{"formula": "V2TaAsS6", "sg": "Cm", "case": "sheet, 2 layers", "xc": "PBE+D3(BJ)", "cleavage energy [J/m2]": 0.60}
{"formula": "romarchite (tin monoxide)", "case": "two-dimensional structure, 4-layer stack", "xc": "optB88-vdW", "cleavage energy [J/m2]": 0.39}
{"formula": "TaReS4", "sg": "Pm", "case": "sheet, 1 layer", "xc": "PBE+D3(BJ)", "cleavage energy [J/m2]": 0.54}
{"formula": "boron nitride", "sg": "P-6m2, #187", "case": "two-dimensional structure, 2-layer stack", "xc": "DFT-LDA", "cleavage energy [J/m2]": 0.19}
{"formula": "4H-NbSe2", "sg": "P-6m2", "case": "sheet, 1 layer", "xc": "PBE+D3(BJ)", "remark": "doubtful: differences from other cells or methods may come from unequal k-meshes, smearings or other settings", "cleavage energy [J/m2]": 0.61}
{"formula": "HfZrSn2S8", "sg": "Pm", "case": "sheet, 1 layer", "xc": "PBE+D3(BJ)", "cleavage energy [J/m2]": 0.35}
{"formula": "B2CTe", "sg": "R3m", "case": "sheet, 4 layers", "xc": "rVV10", "cleavage energy [J/m2]": 0.69}
{"formula": "PbSnI6", "sg": "R3, #146", "case": "two-dimensional structure, layer count 1", "xc": "r2SCAN+D3(BJ)", "cleavage energy [J/m2]": 0.18}
{"formula": "PAsO4", "sg": "Pnma, #62", "case": "two-dimensional structure, 2-layer stack", "xc": "rev-vdW-DF2", "cleavage energy [J/m2]": 0.93}
{"formula": "ZrSnS2Se2", "sg": "Pm", "case": "sheet, 1 layer", "xc": "PBE+D3(BJ)", "cleavage energy [J/m2]": 0.37}
{"formula": "Sb2Cl3I3", "sg": "P31m", "case": "sheet, 2 layers", "xc": "DFT-LDA", "cleavage energy [J/m2]": 0.14}
{"formula": "aluminum oxyfluoride", "sg": "Pmmn, #59", "case": "two-dimensional structure, layer count 1", "xc": "PET-OMat-S+D3(BJ) (machine-learned potential)", "cleavage energy [J/m2]": 0.36}
{"formula": "TlGaGe2Te2", "sg": "R3m", "case": "sheet, 1 layer", "xc": "PET-MAD-S 1.6+D3(BJ) (machine-learned potential)", "cleavage energy [J/m2]": 0.29}
{"formula": "boron arsenide", "sg": "P63/mmc, #194", "case": "two-dimensional structure, layer count 1", "xc": "DFT-LDA", "cleavage energy [J/m2]": 0.17}
{"formula": "WTeSe", "sg": "C2/m", "case": "sheet, 1 layer", "xc": "PET-MAD-S 1.6+D3(BJ) (machine-learned potential)", "cleavage energy [J/m2]": 0.43}
{"formula": "indium(III) telluride", "sg": "R-3m, #166", "case": "two-dimensional structure, 2-layer stack", "xc": "PBE+D3(BJ)", "cleavage energy [J/m2]": 0.55}
{"formula": "Fe3SSe2", "sg": "P3m1, #156", "case": "two-dimensional structure, layer count 1", "xc": "PBE+D3(BJ)", "cleavage energy [J/m2]": 0.51}
{"formula": "MnBi2Se2Te2", "sg": "R3m, #160", "case": "two-dimensional structure, 2-layer stack", "xc": "PET-OMat-S+D3(BJ) (machine-learned potential)", "cleavage energy [J/m2]": 0.39}
{"formula": "3R-niobium disulfide", "case": "two-dimensional structure, 2-layer stack", "xc": "rev-vdW-DF2", "remark": "doubtful: differences from other cells or methods may come from unequal k-meshes, smearings or other settings", "cleavage energy [J/m2]": 0.42}
{"formula": "4H-gallium selenide", "case": "two-dimensional structure, 2-layer stack", "xc": "PBEsol+D3(BJ)", "cleavage energy [J/m2]": 0.48}
{"formula": "3R-MoS2", "sg": "R3m", "case": "sheet, 3 layers", "xc": "PBE+D3(BJ)", "cleavage energy [J/m2]": 0.55}
{"formula": "antimony telluride", "sg": "R-3m, #166", "case": "two-dimensional structure, layer count 1", "xc": "PBE+D3(BJ)", "cleavage energy [J/m2]": 0.47}
{"formula": "CdI2-type hafnium diselenide", "case": "two-dimensional structure, layer count 1", "xc": "PBE+D3(BJ)", "cleavage energy [J/m2]": 0.43}
{"formula": "ordered In0.5Ga0.5S", "sg": "R3m, #160", "case": "two-dimensional structure, 3-layer stack", "xc": "PBE+D3(BJ)", "cleavage energy [J/m2]": 0.31}